First-principles data

Calculations on a (001)-oriented surface of Rh₂Mo (Pnma) (16.4 Å film) with HSE06 yield a density of states within about 0.2 eV of the Fermi level of 0.476 states/eV per atom.
With r2SCAN, we obtain for Rh₄MoZr₅ (P4/mmm) a density of states within about 0.2 eV of the Fermi level of 0.772 states/eV per atom.